DFT results

With r²SCAN, we obtain for an In atom (bonded to 6 O; 3.69 Å from the defect) at interstitial H (charge -1; as H on metal; nearest metals In at 1.9 Å, In at 2.0 Å, Zn at 2.3 Å, Zn at 2.8 Å and In at 3.2 Å) in amorphous mixed oxide of indium, gallium and zinc in the atomic proportions 3:1:2 (remark: not checked against measurements; a learned potential made the glass; usually not the lowest form at this charge; without the cell's charged background, about 0.2 eV higher per unit of positive charge; with the core hole its sign may differ) an initial-state In 1s binding energy relative to the average for indium in the defect-free film of -0.20 eV and an initial-state ΔBE(In 1s) vs. the same atom without the defect of -0.09 eV. Calculations on a single Co adatom on two layers of pseudomorphic Ag on Pt(111) with r2SCAN+rVV10 (remark: this method missed its lab check on metal adatoms; the slab's magnetism may be an artefact; the added element's arrangement is assumed) yield an adsorption energy relative to the free atom (negative = bound) of -2.663 eV. Calculations on an N atom (bonded to 2 C and Hf) of intact adsorbed Hf(NMe2)4 on bare cubic TaN(100), distorted (coverage 0.65 per nm²) with RPBE ΔSCF on r2SCAN+rVV10 geometries (remark: its lab check passed, but had no case like this; the thin slab distorts; the surface is metastable, as it has a lower form; the slab is probably too thin, so it may be 0.4 eV off; the hole is probably overscreened in this small cell; a charge-transfer final state, so the main line may lie higher) yield a N 1s binding energy (referenced to the Fermi level, calibrated to one measured line) of 399.14 eV and a ΔEB(N 1s) relative to the substrate line of 0.69 eV. Calculations on a single Zr adatom at a square-microfacet (A-type) step on the Pd(111) surface with PBEsol (remark: the same calculation in r2SCAN+rVV10 missed its lab check on barriers; the adatom is metastable, as it's lower once it enters or rearranges the surface) yield a hop barrier on the terrace at the top of the step of 0.098 eV, an edge-diffusion activation barrier at the lower step edge (hop mechanism) of 0.580 eV, an activation energy for hopping down over the step edge, starting at the upper edge of 1.333 eV, a Schwoebel barrier for hopping over the step edge (descent saddle less terrace saddle) of 1.235 eV, a descent saddle-point energy for the exchange mechanism, relative to the upper-edge adsorption site of 0.253 eV and an Ehrlich–Schwoebel barrier for exchange (step-descent saddle energy minus terrace saddle energy) of 0.155 eV. With rev-vdW-DF2, we obtain for acetylacetonate release Zn(C2H5)(acac)* → Zn(C2H5)* + acac* on cobalt (0001) (acac: acetylacetonate) (remark: this method missed its lab check; a bond is so stretched that an adsorbate may be little more than its pieces; the path may not begin at the reactant's pose; no saddle, as the path falls straight to the products; the top lies below the separated reactants or products) a top of the proposed energy profile, referenced to the adsorbed reactant of -0.05 eV. With r²SCAN, we obtain for the recoil ejection of Br from the surface of clean amorphous InGaZnO4 after addition of HBr at 1.7 nm⁻² (Br atom 0.52 Å below the topmost atom, with 1 Br-Ga bond to the surface, recoil along the outward surface normal, 1.16 nm² cell, 0 K) (remark: not checked against measurements; a learned potential made the glass) a vertical dissociation energy for removing a neutral bromine atom at fixed geometry of 3.95 eV. With r2SCAN+rVV10 on r2SCAN geometries, we obtain for one impact of a neutral 25 eV Br atom on clean m-HfO2(-111) (normal incidence, impact line 0.80 Å from an O atom 1.2 Å below the top and 1.59 Å from a Hf atom 1.2 Å below the top, slab at 0 K) (remark: not checked against measurements; one trajectory, not a mean) a residual energy change of the relaxed slab with the Br and everything it emitted, at rest, versus the pristine slab and the isolated projectile of -1.06 eV. With RPBE ΔSCF on r2SCAN+rVV10 geometries, we obtain for a C atom (in C5H4; bonded to 2 C, and to 3 Rh of the surface) of the adsorbed product of the step C5H5* → C5H4* + H* (earlier: Cp is adsorbed alone) on bare Rh(111) (coverage 1.01 per nm²) (remark: its lab check passed, but had no case like this; the product may have lower forms) a C 1s binding energy (referenced to the Fermi level, calibrated to one measured line) of 283.83 eV. Calculations on Ti on Zr's site next to a vacancy of O in monoclinic ZrO2 (space group P21/c) (in its lowest form at each charge) with r²SCAN (remark: the supercell may bias an open shell's anisotropy; not checked against measurements) yield a dΔE_f/dε for (001) in-plane biaxial strain (positive in tension), q = +1, εF = 0 at the VBM of 96 meV/% and a dE^f/dε under [100] uniaxial tension, charge state +1, EF = EV of 39 meV/%. Calculations on a vacancy of Ti in anatase TiO2 (space group I41/amd) (net spin 1 μB at charge -1 and 0 μB at charge -2, in a metastable form at charge -1) with HSE06 (remark: one charge is never the lowest (negative U)) yield a mass-weighted displacement ΔQ between charge states -1 and -2 of 4.18 amu^½ Å and a ΔR_max between charge states -1 and -2 of 0.56 Å. With r²SCAN, we obtain for the B-B pair (B_Be–B_Be) in wurtzite BeO (space group P63mc, no. 186) (charge -2, C1 symmetry, atom: the defect's B with the shorter distance to its nearest O, with 2 O, 1 B and 2 Be as neighbours) an on-site force constant along the stiffest axis (all other atoms fixed) of 51.3 eV/Å², a middle eigenvalue of the on-site force-constant matrix with all other atoms held fixed of 25.4 eV/Å² and a self-force constant along the softest principal axis with the rest of the lattice frozen of 17.8 eV/Å². With r²SCAN, we obtain for a Zn atom (bonded to 4 O; 3.26 Å from the defect) at an O vacancy (charge 0; the missing O was bonded to 2 In, 1 Ga and 1 Zn; nearest metals In at 2.3 Å, In at 2.4 Å, Zn at 2.5 Å, Ga at 3.0 Å and Zn at 3.2 Å) in amorphous mixed oxide of indium, gallium and zinc in the atomic proportions 2:1:3 (remark: such values missed their lab check; a learned potential made the glass; the sign means little, as η is near 1) a ⁶⁷Zn quadrupole coupling C_Q (eQV_zz/h) of -28.0 MHz and an asymmetry parameter η of the electric field gradient tensor of 0.92. With PBEsol, we obtain for the band of the C-C stretch of CH3 bonded to C (mixed with the skeletal bend at C bonded to three C and Hf; one mode per cell) at the reacting site after the step O-H* + Hf(MeCp)2Me(OMe) → O-Hf(MeCp)2(OMe)* + CH4 on hydroxylated α-cristobalite SiO2(101) (single silanols, 4.9 OH/nm²) (slab model with a cell area of 1.6 nm²) (remark: such values missed their lab check in r2SCAN+rVV10; another conformer than in r2SCAN+rVV10; the product may have lower forms) a wave number (harmonic) of 630 cm-1. Calculations on the 48 Zn atoms in amorphous In-Ga-Zn oxide (In:Ga:Zn = 1:1:4) (defect-free, quenched sample 6) with r²SCAN (remark: not checked against measurements; a learned potential made the glass) yield an initial-state Zn 1s core-electron binding energy (CEBE) relative to the mean of all Zn atoms, averaged across the 43 with bonds to 4 O of 0.01 eV and an initial-state Zn 1s core-electron binding energy (CEBE) relative to the mean of all Zn atoms, averaged across the 5 with bonds to 5 O of -0.11 eV. Calculations on an interstitial Ag atom in amorphous hydrogenated silicon carbonitride, a-SiCN:H, containing 21 at.% H (0 charge state, average over supercells) with PBEsol on r2SCAN geometries (remark: not checked against measurements; the glass is a bond-switching model; charge or spin leaves the guest in some cells; the guest binds to a flaw of the glass in some cells; a lower path may be missing) yield an overall barrier to travel 10 Å from the most stable position of 2.10 eV. With RPBE on rescaled r2SCAN geometries, we obtain for an excess oxygen atom in a-Ni60Nb40 (in one cell, at the highest saddle of the easiest endless path, with nearby atoms Ni 1.96, Nb 2.00, Nb 2.06, Ni 2.10, Nb 2.43 Å away, without zero-point energy) (remark: not checked against measurements; an unconverged hop may be higher; for H in metallic glasses such barriers are mostly above the measured ones; a learned potential made the glass) an Ea per atom for permeation from triplet O2(g) of -1.27 eV and a diffusion barrier of 1.43 eV. With HSE06, we obtain for a single As vacancy near where Al2O3 meets the Ga-terminated (001) face of GaAs (1.7 Å below interface 1 on the GaAs side, top Al2O3/cation-terminated GaAs(001) interface) (remark: one site in one model; one charge is only metastable; includes a wider rearrangement of the stack; this method missed its lab check) an E(+3/+1) − EV, with EV of GaAs of -0.02 eV and an E(+2/+1) − EV, with EV of GaAs of -0.27 eV. Calculations on an O atom (bonded to 1 Ga and 3 Zn; 3.21 Å from the defect) at an O vacancy (charge +2; the missing O was bonded to 1 In, 1 Ga and 2 Zn; nearest metals Ga at 1.9 Å, Zn at 2.3 Å, Zn at 2.3 Å, In at 2.8 Å and Zn at 3.4 Å) in amorphous mixed oxide of indium, gallium and zinc in the atomic proportions 1:3:2 with HSE06 on r2SCAN geometries (remark: such values missed their lab check; a learned potential made the glass) yield a C_Q (e²qQ/h) of ¹⁷O of 3.38 MHz. With HSE06 at r2SCAN's lattice, we obtain for N on P's site next to a vacancy of In in zinc-blende InP (space group F-43m) (charge -3, C3v symmetry) an average distance between the defect N and its 3 neighbouring In atoms in a supercell of 64 lattice sites sampled at a single k-point of 2.107 Å. With ωB97M-V//ωB97X-D3(BJ), we obtain for the gas-phase ligand exchange Ti(CH3)2Cp2 + BH3 → TiH(CH3)Cp2 + BH2CH3 an Eckart tunneling coefficient of the highest-lying transition state at 100 °C of 1, an Eckart tunneling coefficient of the highest-lying transition state at 200 °C of 1, an Eckart tunneling coefficient of the highest-lying transition state at 300 °C of 1 and an Eckart tunneling coefficient of the highest-lying transition state at 400 °C of 1. With r2SCAN on r2SCAN+rVV10 geometries, we obtain for the reaction Si-O + HBr → Si-Br + H-O of one molecule with one Si-O bond in Si30C10O55H30 model of organosilicate glass (SiCOH) with a methyl-to-silicon ratio of 1:3 (one site chosen for a low-lying TS, d(Si–O) = 1.62 Å, ∠Si–O–Si = 122°, 4 O on the attacked Si, 2 Si on the leaving O) (remark: barely checked against measurements; the glass is a bond-switching model; probably about 0.2 eV too low, to judge by coupled cluster on molecules; the attacked bond doesn't fully break) an energy of the activated complex relative to the free gas and the bare glass of 0.93 eV and a barrier height from the molecule's lowest-energy configuration adjacent to the bond of 1.15 eV. With rev-vdW-DF2, we obtain for the HfSe2 monolayer supported on a polar α-In2Se3-like Ga2Se3 monolayer (1×1 cell on a 1×1 polar layer, mismatch taken up by the polar layer, as its dipole flips from pointing away from HfSe2 to pointing at it) (remark: not checked against measurements; rough, as the gap is nearly or fully closed; sensitive to the choice of valence shells) an energy change per unit area of 0.64 meV/Å^2. With HSE06 on r2SCAN geometries, we obtain for a Zn atom (bonded to 4 O; to 5 O without the defect; 2.26 Å from the defect) at an O vacancy (charge 0; the missing O was bonded to 2 Ga and 1 Zn; nearest metals Ga at 1.5 Å, Ga at 1.6 Å, Zn at 2.3 Å, Zn at 3.3 Å and Ga at 3.6 Å) in amorphous Ga-Zn mixed oxide with a molar Ga-to-Zn ratio of 1:1 (remark: such values missed their lab check; a learned potential made the glass) a ⁶⁷Zn quadrupole coupling C_Q (eQV_zz/h) of 22.3 MHz. Calculations on the CMo2 (100) surface (space group Pbcn, no. 60) (ζ-Fe2N-type structure, axes a < c < b, 18.9 Å slab, relaxed in the 1×1 cell, a cut that shares one atomic plane's atoms between the two sides, with C outermost on both sides) with r²SCAN yield a work function φ of 5.02 eV. When CMo2 (phase not stated) is measured, the work function is 4.74 eV.